## MgZn7Se8 (F-43m), Gd on Mg's site, an ordered alloy
DD-RSH-CAM results
d_NN(Gd–Se) at q = +1: 2.70 Å
off-center displacement of Gd (charge state +1): 0.05 Å